First-principles data

Nb in Im-3m, Fe substituting for Nb, 1 in 32 by DFT-LDA (remark: doubtful: it includes the strain energy of another functional's geometry) => substitution energy -0.04 eV
tetragonal Cd3HgMg2Te6 in P-4m2, no. 115, In(Mg) center, 1 in 8 by AK13 => theoretical widest gap near the Fermi level 1.375 eV, theoretical gap between filled and empty levels 0.000 eV
Cd4Zr3ScBi4 in I-42m by vdW-DF-cx => density of states within about 0.4 eV of the Fermi level 0.570 states/eV per atom
HfIrAl2 in Cmcm, Ru substituting for Ir, 1 in 8 by DFT (r2SCAN) => substitution energy 1.22 eV